Calculated properties

According to HSE03, Mn incorporated on the Bi sublattice in La₄BiAs₂Se (#10) (on 1 of 4 sublattice sites) has a net spin magnetic moment per cell of 5.756 μ_B and a highest spin magnetic moment among all atomic sites of 5.079 μ_B.

According to PBEsol, Nb incorporated on the Ni sublattice in 2H-barium nickelate (on 1 of 6 sublattice sites) has a net spin magnetic moment per cell of 1 μ_B and a highest spin magnetic moment among all atomic sites of 0.311 μ_B.

According to PBEsol, Ce incorporated on the La sublattice in tetragonal lanthanum niobate (10% Ce substitution) has a net spin magnetic moment per cell of 1 μ_B and a highest spin magnetic moment among all atomic sites of 0.893 μ_B.

At the r2SCAN level, Ga incorporated on the Pb sublattice (site 2 of 2) in AcFePb₂O₆ (#146) (on 1 of 6 sublattice sites) (remark: doubtful: the moment doesn't fit the electron count, so bands are partly filled on this k-mesh) shows a net spin magnetic moment per cell of 14.12 μ_B and a highest spin magnetic moment among all atomic sites of 3.991 μ_B.

According to r2SCAN, Cl incorporated on the Te sublattice in CoTeBr (#8) (on 1 of 12 sublattice sites) has a net spin magnetic moment per cell of 7 μ_B and a highest spin magnetic moment among all atomic sites of 2.283 μ_B.

At the PBEsol level, Co substituting for Li (site 2 of 5) in Li4WO5 (P-1) (1 in 16) shows a net spin magnetic moment per cell of 2 μ_B and a highest spin magnetic moment among all atomic sites of 2.033 μ_B.

At the LDA level, Se incorporated on the I sublattice in ZrVI₆ (#162) (on 1 of 18 sublattice sites) (remark: not the ground state; doubtful: the moment doesn't fit the electron count, so bands are partly filled on this k-mesh) shows a net spin magnetic moment per cell of 7.46 μ_B and a highest spin magnetic moment among all atomic sites of 2.618 μ_B.

At the LDA level, a neutral Sb-on-Se antisite defect in Sb₂SeTe₂ (#62) (40 atoms per supercell) (remark: doubtful: the moment doesn't fit the electron count, so bands are partly filled on this k-mesh) shows a net spin magnetic moment per cell of 0.673 μ_B and a highest spin magnetic moment among all atomic sites of 0.485 μ_B.